Calculated properties

Pb2InNbO6 (lead indium niobate) (P4/mmm, #123) by GGA-PBEsol (remark: doubtful: it includes the strain energy of another functional's geometry) → formation energy -1.75 eV per atom
Zr2GeSiO8 (Pmmm, #47) by GGA-PBE → formation energy -2.55 eV per atom
TiZr2MoB8 (Pmmm, #47) by GGA-PBEsol → formation energy -0.91 eV per atom
Sc2InGaO6 (R3, #146), ordering with R3 symmetry, 23% of pairs unlike by GGA-PBE → formation energy -2.58 eV per atom
Ir11Ni (P-6m2, #187) by GGA-PBE → formation energy 0.07 eV per atom
SbNiO3 (R-3c) by GGA-PBE (remark: doubtful: it includes the strain energy of another functional's geometry) → formation energy -0.79 eV per atom
AlGa2SbAs2 (P3m1, #156) by PET-MAD-S 1.6 (machine-learned potential) → formation energy -0.39 eV per atom
MnIn2O4 (Fd-3m) by GGA-PBEsol → formation energy -1.56 eV per atom
Er2RuNi3 (P63/mmc, #194) by GGA-PBE → formation energy -0.42 eV per atom
RhPt (R-3m, #166) by LAK → formation energy -0.02 eV per atom
LaYNb2O8 (C2, #5) by GGA-PBEsol (remark: doubtful: it includes the strain energy of another functional's geometry) → formation energy -3.16 eV per atom
SnO2 (stannic oxide) (R32, #155) by GGA-PBE → formation energy -1.28 eV per atom [experiment: SnO2 (rutile, P42/mnm): formation enthalpy -138.8 kcal/mol]
Ca2ZrTiO6 (P4/mmm, #123) by GGA-PBEsol → formation energy -3.16 eV per atom
CdZnTe2 (P3m1, #156) by r2SCAN meta-GGA → formation energy -0.54 eV per atom
PbSnBr4 (R-3m, #166) by DFT-LDA → formation energy -1.20 eV per atom
Hf4Co7Ge6 (Im-3m, #229) by GGA-PBE (remark: doubtful: it includes the strain energy of another functional's geometry) → formation energy -0.55 eV per atom
W2HfSi6 (C2/m, #12) by GGA-PBE → formation energy -0.33 eV per atom
InGaAsSb (Pm, #6) by PET-OMat-S (machine-learned potential) → formation energy -0.17 eV per atom
TaNb2CN2 (P-6m2) by GGA-PBEsol → formation energy -1.02 eV per atom
CSiO4 (C2) by GGA-PBE → formation energy -1.80 eV per atom
Sc2InGaS6 (R3, #146) by MACE-MPA-0 (machine-learned potential) → formation energy -1.16 eV per atom
MnFe2Co (P-6m2, #187) by GGA-PBE (remark: doubtful) → formation energy 0.05 eV per atom
TiPtSe2Te2 (Pm, #6) by PBE+D3(BJ) → formation energy -0.59 eV per atom
NaLiHg2Te2 (P-3m1, #164) by PET-OMat-S (machine-learned potential) → formation energy -0.36 eV per atom